Task: estimate the r2SCAN result for lanarkite (Pb$_{2}$O(SO$_{4}$)).
Answer: maximum phonon frequency ω$_{max}$ at the Gamma point (no NAC) 1091 cm-1, position of the strongest Raman peak between 120 and 400 cm⁻¹ 151 cm-1, scattering efficiency S of the strongest band at Raman shifts from 120 to 400 cm⁻¹ 203.9 10⁻⁹ per cm and steradian, total Raman dS/dΩ (non-LO modes, 120–400 cm⁻¹) 279.0 10⁻⁹ per cm and steradian and integrated intensity of the strongest Raman peak between 120 and 400 cm⁻¹ relative to the whole spectrum 28 %

Q: What does r2SCAN give for CsRb(N3)Br (P4/nmm)?
A: The maximum phonon frequency ω$_{max}$ at the Gamma point (no NAC) is 2157 cm-1, the position of the strongest Raman peak between 120 and 400 cm⁻¹ is 156 cm-1, the scattering efficiency S of the strongest band at Raman shifts from 120 to 400 cm⁻¹ is 466.1 10⁻⁹ per cm and steradian, the total Raman dS/dΩ (non-LO modes, 120–400 cm⁻¹) is 510.9 10⁻⁹ per cm and steradian and the integrated intensity of the strongest Raman peak between 120 and 400 cm⁻¹ relative to the whole spectrum is 70 %.